Calculated properties

A neutral Ge vacancy (site 2 of 4) in SnSi5C2Ge4 in P1 (24-atom cell) was studied in DFT (PBEsol), where its mean outward displacement of first-shell atoms from the defect site equals -0.572 Å and its maximum host-atom displacement equals 1.937 Å. Within HISS+SOC, MgBiO3 in R-3 is found to have a calculated VBM–CBM gap of 2.33 eV.